r²SCAN predicts that an H atom (neighbours Zn at 1.74 Å (which has 3 O), Zn at 1.85 Å (4 O), In at 2.04 Å (4 O); nearest O at 2.58 and 2.65 Å) at an O vacancy holding one H (charge 0; as H on metal; the missing O was bonded to 1 In and 2 Zn; nearest metals Zn at 1.8 Å, Zn at 2.0 Å, In at 2.1 Å, In at 3.2 Å and Zn at 3.3 Å) in amorphous oxide of In and Zn in the atomic ratio 1:2 (remark: a learned potential made the glass; it may ionize in a larger cell; this form is never the stable one in HSE06) has a net s spin on the atom (in its PAW sphere) of 0.004 electrons.
r²SCAN predicts that an O atom (bonded to 1 In and 2 Ga; 2.61 Å from the defect) at interstitial H (charge -1; as a hydroxyl; nearest metals Ga at 2.3 Å, In at 2.4 Å, Ga at 2.4 Å, Ga at 2.6 Å and In at 3.0 Å) in InGaZnO4 in the amorphous state (remark: such values missed their lab check; a learned potential made the glass; metals trap two of the electrons, and in HSE06 such forms are almost never as stable as charge +1; includes a lasting rearrangement of the glass) has a quadrupole coupling C_Q of ¹⁷O of 4.69 MHz and a field-gradient asymmetry η of 0.47.
r2SCAN+rVV10 predicts that one H2O molecule in Zr2Al2O7 in the amorphous state (static structure, most stable location in one simulation box, center-to-nearest-atom distance in undisturbed glass: 2.37 Å, shortest contact: H···O 1.56 Å) (remark: a learned potential made the glass; for the intact gas, which may also react with the glass) has a Bader charge of the molecule of -0.08 e, a longest bond length in the molecule of 1.009 Å, a largest displacement of an atom of the glass of 0.20 Å and a strain energy of the glass of 0.51 eV.
LAK + Boltzmann transport with a constant mean free path predicts that Pt2LaGe2 (P4/nmm, #129) (at the r2SCAN equilibrium geometry) (remark: the same calculation in r2SCAN missed its lab check; so anisotropic that a polycrystal's value can lie far from the mean) has an apparent carrier density from the size of the mean Hall coefficient at 295 K of 8.83 ×10²² cm⁻³ and a Hall mobility at 295 K per nm of mean free path of 0.499 cm²/(V s).
ωB97M-V/SMD//B3LYP-D4 with no outer waters predicts that the monoanion [Ru(C2O4)2(H2O)2]⁻ in water solution (octahedral, doublet, ligand bound by 4 carboxyl O; ligand, in any protonation state: oxalate) has a lowest Wiberg bond order from Ru to the ligand's carboxyl O of 0.40, a highest Wiberg bond order from Ru to the ligand's carboxyl O of 0.47 and a Wiberg bond order from Ru to water of 0.31.
GGA-PBEsol predicts that Cu (Fm-3m, #225) (uniaxial tension along [111] superimposed on a constant hydrostatic pressure of 8 GPa, other stress components relaxed, stress and strain relative to the hydrostatic state) has a true tensile stress (at 1% tensile strain) of 2.77 GPa, a true tensile stress (at 2.5% tensile strain) of 6.71 GPa, a true tensile stress (at 5% tensile strain) of 12.7 GPa, a true tensile stress (at 7.5% tensile strain) of 17.9 GPa and a true tensile stress (at 10% tensile strain) of 22.2 GPa.
HSE predicts that Hf substitutional at the Se site of freestanding single-layer 2H-WSe2 (remark: a lower bound, as the guest's own compounds aren't counted; not checked against measurements) has a formation energy when neutral (W-rich, with Hf from hcp Hf) of 2.06 eV and a formation energy when neutral (Se-rich, with Hf from hcp Hf) of 3.03 eV.
r²SCAN predicts that a Zn atom (bonded to 4 O; 3.54 Å from the defect) at an O vacancy (charge 0; the missing O was bonded to 2 Ga and 1 Zn; nearest metals Ga at 1.3 Å, Ga at 1.3 Å, Zn at 3.0 Å, Zn at 3.0 Å and Zn at 3.5 Å) in amorphous In-Ga-Zn oxide (In:Ga:Zn = 1:3:6) (remark: such values missed their lab check; a learned potential made the glass; includes a lasting rearrangement of the glass) has a quadrupole coupling C_Q of ⁶⁷Zn of 35.8 MHz and a field-gradient asymmetry η of 0.43.
r2SCAN ΔSCF on HSE06 geometries gives an O atom (bonded to 2 Si at 1.64 Å with an angle of 143°; 4.1 Å from the defect's centre; 0.1 Å into the Si from the interface) at a Si dangling bond (backed by three Si) (charge -1; 0.2 Å into the Si from the interface) in a stack of HfSiO4/Si(001) stack (remark: atoms' shifts narrowly missed their lab check; one small model of the interface) a core-level O 1s binding-energy shift (relative to the same atom without the defect) of -0.35 eV.
binary-encounter-Bethe (BEB) theory on Hartree-Fock orbitals with an ωB97M-V threshold gives gaseous Ti(NH2)(NMe2) (name: amido(dimethylamido)titanium) (remark: not checked against measurements; Hartree-Fock's electronic state may differ from DFT's; a structure keeps a stray imaginary mode) an electron-impact ionization rate coefficient (Maxwellian electrons, kT = 2 eV) of 1.1e-15 m³/s, an electron-impact ionization rate coefficient (Maxwellian electrons, kT = 3 eV) of 5.4e-15 m³/s, an electron-impact ionization rate coefficient (Maxwellian electrons, kT = 5 eV) of 2.6e-14 m³/s and an electron-impact ionization rate coefficient (Maxwellian electrons, kT = 10 eV) of 1.1e-13 m³/s.
transition-state theory on HSE06-D3(BJ)//r2SCAN+rVV10 predicts that the reaction F* + H* → HF(g) (recombinative desorption) at the two atoms of one dimer (Ge-F and Ge-H) on otherwise clean Si(001)-2×1 (2.36 nm² cell) (remark: r2SCAN+rVV10 missed its lab check on barriers) has a log10 of the rate constant of crossing the barrier in s⁻¹ (400 °C) of 0.4, a log10 of the rate constant of crossing the barrier in s⁻¹ (600 °C) of 3.3, a log10 of the rate constant of crossing the barrier in s⁻¹ (800 °C) of 5.2 and a log10 of the rate constant of crossing the barrier in s⁻¹ (1000 °C) of 6.5.
DFT-LDA gives wurtzite GaN with 12.5% Be and 12.5% Si on the cation sublattice (zero stress, one Ga36Be6Si6N48 special quasirandom structure (SQS)) (remark: not checked against measurements) a static permittivity perpendicular to c (at fixed strain) of 9.93 and a static permittivity along c (at fixed strain) of 11.18.
rev-vdW-DF2 predicts that CH2CHCH adsorbed at the Ni-terminated (100) face of δ-Ni2Si, with axes b < a < c has a net Bader charge on the adsorbate of -0.81 e, a work function change on adsorption (one adsorbate per 1.05 nm²) of -0.36 eV and a highest harmonic wavenumber of the adsorbate of 3129 cm-1.
r²SCAN predicts that amorphous gallium zinc oxide (Ga:Zn = 5:1 in atomic ratio) with interstitial hydrogen (charge -1, hydroxyl O bonded to Ga at 1.96 and 1.97 Å, next O at 2.02 Å from H) (remark: a learned potential made the glass; this method's wavenumbers just missed their lab check) has a harmonic O-H stretch wavenumber of 3546 cm-1, a O-H bond length of 0.975 Å and a Bader charge of H of 0.60 e.
r2SCAN + SOC + Boltzmann transport with a constant mean free path predicts that MoNiP (P-62m) (r2SCAN structure) (remark: the same calculation in r2SCAN missed its lab check) has an apparent carrier density from the size of the mean Hall coefficient at 295 K of 1.05 ×10²² cm⁻³ and a Hall mobility at 295 K per nm of mean free path of 3.56 cm²/(V s).
ωB97X-D3(BJ) gives the product complex of the gas-phase silylation Pt(acac)2 + Si2H6 → Pt(SiH3)(acac) + SiH3OC(CH3)(CHC(CH3)(O)) (singlet; acac: acetylacetonate) an entropy at 298 K and 1 bar relative to the separated reactants of -147.3 J/(mol K), a Pt-Si distance (additional bond between the two reactants) of 2.27 Å, a Pt-Si Mayer bond order (additional bond between the two reactants) of 0.89, a Pt-H distance (additional bond between the two reactants) of 1.62 Å, a Pt-H Mayer bond order (additional bond between the two reactants) of 0.56 and a total Hirshfeld charge on the first reactant's atoms of -0.08 e.
HISS gives the v_Zr defect in ZrHfO4 (Pc, #7) (total magnetic moment 1 μB for q = -3 and 0 μB for q = -4, metastable configuration at q = -4) (remark: one charge is never the lowest (negative U); such barriers missed their lab check, and real ones can be far lower) a classical capture barrier from the configuration-coordinate curves (electron capture at charge -3) of 0.85 eV and a Marcus capture barrier (electron capture at charge -3) of 0.76 eV.
PBEsol on HSE06 geometries predicts that the Ag_i defect in low quartz (SiO2) (charge +2, spin 1/2, about C2 symmetry, nucleus: Si with 4 O at 1.58 to 1.69 Å, 2.89 Å from the atom with the most spin, mean of 2 alike) (remark: the isotropic part lacks core polarization) has an isotropic ²⁹Si hyperfine coupling a of 5.11 MHz and an axial ²⁹Si hyperfine coupling b (A∥ = a + 2b) of 0.41 MHz.
PBEsol + Boltzmann transport with a constant mean free path gives Ca2Pd3Sb4 (I4/mmm) (r2SCAN structure) (remark: the same calculation in r2SCAN missed its lab check; a component's sign depends on the scattering that is assumed; may not be converged; so anisotropic that a polycrystal's value can lie far from the mean) an ordinary weak-field Hall coefficient at 295 K (negative if electron-like) (field along a) of 2.45 ×10⁻¹⁰ m³/C, an ordinary weak-field Hall coefficient at 295 K (negative if electron-like) (field along c) of 1.46 ×10⁻¹⁰ m³/C and an ordinary weak-field Hall coefficient at 295 K (negative if electron-like) (averaged over directions) of 2.12 ×10⁻¹⁰ m³/C.
rev-vdW-DF2 predicts that SiH3OC(CH3)(CHC(CH3)(O)) adsorbed at the PtSi(011) facet terminated by silicon atoms (cell edges ordered b < a < c) (remark: this method missed its lab check; a lower, chelated state may have been missed) has an adsorption energy (negative if bound) of -2.52 eV and a formation energy (against CH4(g), H2O(g), SiH4(g) and H2(g)) of 2.63 eV.
rev-vdW-DF2//r2SCAN+rVV10 predicts that the reaction PH3(g) → PH2* + H* (dissociative adsorption) at the two atoms of one dimer (bare As and bare As) on bare GaAs (001) slab with a c(4×4)β surface reconstruction (middle dimer in its block, cell area 1.28 nm²) (remark: r2SCAN+rVV10 missed its lab check on barriers; other bonds change too) has a reverse barrier of 0.54 eV.
harmonic transition-state theory on rev-vdW-DF2 gives SiH2Cl* dissociation to SiH2* + Cl* on Si-terminated IrSi(011) (cell axes ordered b < a < c) (remark: this method missed its lab check on barriers) a log10 of the forward rate constant in s⁻¹ (200 °C) of 11.4, a log10 of the forward rate constant in s⁻¹ (300 °C) of 11.7, a log10 of the forward rate constant in s⁻¹ (400 °C) of 11.9 and a log10 of the backward rate constant in s⁻¹ (300 °C, per site at unit coverages) of 8.9.
r2SCAN-D4//ωB97X-D3(BJ) gives PtCl2(CO)2 + SiH2I2 → PtClI(CO)2 + SiH2ClI (gas-phase ligand exchange) (remark: not checked against measurements) an activation enthalpy at 298 K (from separated reactants, singlet path) of 71.0 kJ/mol.
ωB97X-D3(BJ) gives gaseous SiH2(nBu)⁻ (singlet, anion of: butyldihydridosilicon) a Si-H distance (center to ligand) of 1.546 Å, a Si-C distance (center to ligand) of 1.956 Å, a C-Si-H angle of 97 degrees and a H-Si-H angle of 95 degrees.